Calculated properties

Q: What does r2SCAN on HSE06 geometries give for the v_Ga-Sc_Ga associate in GaN (gallium(III) nitride) (charge -2, spin 1/2, about C1 symmetry, nucleus: Ga with 4 N at 1.92 to 1.95 Å, 1.93 Å from the atom with the most spin) (remark: the isotropic part lacks core polarization; in a test radical the isotropic part was over 25% off the all-electron value)?
A: The gallium-69 contact hyperfine constant is -98.5 MHz and the dipolar hyperfine coupling T(⁶⁹Ga) (A∥ = A_iso + 2T) is 3.05 MHz.